Calculated properties

With PBEsol on HSE06 geometries, we obtain for Si on C's site next to Ti on Si's site in 4H-SiC (space group P63mc) (4H polytype, charge +3, spin 1/2, on the quasi-cubic site of C and the quasi-cubic site of Si, about Cs symmetry) (remark: the ground state is unsure) a net spin on all the C atoms of 0.20 electrons, a net spin on all the Si atoms of 0.28 electrons and a net spin on all the Ti atoms of 0.52 electrons.